Simulation summary

Q: What does DFT (PBE) give for Al1 Ga4 Sb5 in Imm2?
A: The average volume per atom is 29.9 Å^3/atom.